Computed values

r2SCAN run on BaLu2O4 [Pnma] finished: field gradient Vzz (Ba) = -12.2 ×10²¹ V/m², field gradient's asymmetry (Ba) = 0.56, quadrupole coupling size (Ba) = 69.4 MHz, highest NQR line (Ba) = 36.5 MHz
r2SCAN run on CeF6Pb [P2/c] finished: energy above hull = 0.0 meV/atom, cohesive energy = 4.99 eV/atom, density = 6.31 g/cm³, formation energy with spin-orbit coupling = -3.433 eV/atom
r2SCAN run on Cr2MnGeN [Pmm2] finished: elastic constant (C44) = 44.3 GPa, elastic constant (C55) = 19.1 GPa, elastic constant (C66) = 47.8 GPa
r2SCAN+rVV10 run on CH9Cl2N5 [P21/c] finished: energy above hull = 188 meV/atom, cohesive energy = 3.60 eV/atom, density = 1.63 g/cm³
HSE06 run on AgBr8Ce2 [C2/m] finished: sizes of the largest moments within atomic spheres (Ce) = 0.98 μB, sizes of the largest moments within atomic spheres (Br) = 0.27 μB, sizes of the largest moments within atomic spheres (Ag) = 0.27 μB
r2SCAN run on Al5MnNiZr [I4mm] finished: volume = 15.0 Å³/atom
r2SCAN run on Ga2Ni6Sm3 [Im-3m] finished: formation energy = -0.48 eV/atom
r2SCAN run on Ba5La [Cm] finished: states at the Fermi level per eV per atom of its element (Ba 5d) = 0.64, states at the Fermi level per eV per atom of its element (La 5d) = 1.02, states at the Fermi level per eV per atom of its element (La 4f) = 0.061
r2SCAN run on CoGaLa2Sn [P4/mmm] finished: colour CIELAB (L*) = 76, colour CIELAB (a*) = 1, colour CIELAB (b*) = -4, colour CIELAB (C*) = 4
r2SCAN run on Ag2BaGa5 [Immm] finished: field gradient Vzz (Ba) = -3.21 ×10²¹ V/m², field gradient's asymmetry (Ba) = 0.23, quadrupole coupling size (Ba) = 18.3 MHz, highest NQR line (Ba) = 9.24 MHz, field gradient Vzz (Ag) = 3.34 ×10²¹ V/m², field gradient's asymmetry (Ag) = 0.12
r2SCAN run on BaCaB12 [Fm-3m] finished: formation energy = -0.48 eV/atom
r2SCAN run on Th2CH2 [P-3m1] finished: field gradient Vzz (H) = 0.00 ×10²¹ V/m²
r2SCAN run on SrAg5In7 [Imm2] finished: resistivity times mean free path along worst axis = 19.8 ×10⁻¹⁶ Ω m²
r2SCAN run on CoSi2Zr [Immm] finished: mean interband ε2 from 800 to 2500 nm = 26
r2SCAN run on Mg2MnN2 [C2/m] finished: volume = 11.8 Å³/atom
r2SCAN run on CeO4Pa [I41/amd] finished: field gradient Vzz (O) = 1.14 ×10²¹ V/m², field gradient's asymmetry (O) = 0.45, quadrupole coupling size (O) = 0.704 MHz, highest NQR line (O) = 0.204 MHz